{"formula": "Fm-3m Pt(100) on Pnma Ir3Si4(100)", "xc": "r²SCAN+rVV10", "work of separation [J/m²]": 5.05, "shortest distance across [Å]": 2.21, "contact potential [eV]": 1.25}
{"formula": "Ti₅Si₃(0001)/Bi₂Te₃(0001) interface", "xc": "r²SCAN+rVV10", "remark": "this method failed a lab check: work of separation", "work of separation [J/m²]": 2.12}
{"formula": "IrO₂(100)/La₂Zr₂O₇(110) interface", "xc": "r²SCAN+rVV10", "remark": "this method failed a lab check: work of separation", "work of separation [J/m²]": 1.22}
{"formula": "LaMg₃(110)/La₂SiO₅(100) interface, coincidence cell 2", "xc": "r²SCAN+rVV10", "shortest distance across [Å]": 2.34, "interface dipole [eV]": 2.14}
{"formula": "YbHg(110)/MgWO₄(110) interface", "xc": "r²SCAN+rVV10", "shortest distance across [Å]": 2.24, "interface dipole [eV]": -1.65}
{"formula": "Ti3O4", "sg": "I4/mmm", "xc": "r2SCAN meta-GGA", "mass that the first step takes up as Cu [%]": 40.8}
{"formula": "Al(111) on YF3(111) (β-YF3 structure)", "xc": "r²SCAN+rVV10", "spacing [Å]": 1.85}
{"formula": "SmRh(100)/KBrO₃(11-20) interface", "xc": "r²SCAN+rVV10", "shortest distance across [Å]": 2.09, "interface dipole [eV]": 0.796}
{"formula": "YCI in bilayer form", "xc": "r²SCAN+rVV10", "remark": "this method failed a lab check: normal stiffness", "normal stiffness [GPa/nm]": 40.8}
{"formula": "MoS₂/MoSTe vdW heterojunction", "xc": "r²SCAN+rVV10 with HSE06 band edges", "remark": "this method failed a lab check: barrier for holes", "hole barrier from the lower sheet into the upper [eV]": 1.39}
{"formula": "Al0.1875Ga0.8125N/Al0.375Ga0.625N on Al0.1875Ga0.8125N(0001)", "xc": "HSE06 + spin-orbit coupling", "remark": "this method failed a lab check: barrier for holes", "hole barrier from the first layer into the second [eV]": 0.150}
{"formula": "P6/mmm YSi2(10-10) on I4/mmm Bi2O2Te(112), fit 3", "xc": "r²SCAN+rVV10", "shortest distance across [Å]": 2.57, "interface dipole [eV]": 0.715}
{"formula": "YPO₄(110)/YOF(0001) interface", "xc": "r²SCAN+rVV10 with HSE06 band edges", "valence offset (film less substrate) [eV]": -0.554, "conduction offset (film less substrate) [eV]": 0.657}
{"formula": "film of Al(111) on MgF₂(100)", "xc": "r²SCAN+rVV10 with HSE06 band edges", "remark": "this method failed a lab check: a barrier's change between two metals on one substrate", "electron barrier [eV]": 2.13, "hole barrier [eV]": 7.50}
{"formula": "CaPdF₆(11-20)/SnO₂(101) interface", "xc": "r²SCAN+rVV10 with HSE06 band edges", "valence offset (film less substrate) [eV]": -1.79, "conduction offset (film less substrate) [eV]": -0.207}
{"formula": "Ca₃SnO(100)/SnO₂(100) interface", "xc": "r²SCAN+rVV10 with HSE06 band edges", "valence offset (film less substrate) [eV]": 4.26, "conduction offset (film less substrate) [eV]": 1.65}